First-principles data

Se (space group P3121), at 4 GPa
functional: PBE+D4
enthalpy relative to the P3221 phase: 0.000 meV atom⁻¹

S (space group C2/m), at 4.5 GPa
functional: PW91
remark: doubtful: it includes the strain energy of another functional's geometry
enthalpy relative to the P3221 phase: 324.0 meV atom⁻¹